Simulation summary

SevenNet-0 (machine-learned potential) run on rock-salt cerium monoantimonide, +1% biaxial strain in the (001) plane finished: atomic volume = 32.9 Å3/atom
MACE-MPA-0+D3(BJ) (machine-learned potential) run on BaCaHfTiO6 [F-43m, #216] finished: atomic volume = 13.1 Å3/atom
GFN1-xTB (tight binding) run on V4MoN5 [R-3m, #166] (remark: doubtful: it relaxed to a cell whose proportions differ from the given one's by over 8%) finished: atomic volume = 8.2 Å3/atom
Stillinger-Weber (force field) run on Cd4S2SeTe [P3m1, #156], P3m1 order with 10% unlike pairs finished: atomic volume = 27.6 Å3/atom
r2SCAN run on Si7C [P-43m, #215], -4.5% biaxial strain in the (001) plane finished: atomic volume = 16.3 Å3/atom
PBEsol run on Ge2Bi2S5 [Cm] finished: atomic volume = 24.0 Å3/atom
PBE run on Rb2HgF4 [I4/mmm, #139] finished: atomic volume = 22.0 Å3/atom
GFN1-xTB (tight binding) run on NbWS4 [P-6m2, #187] finished: atomic volume = 16.8 Å3/atom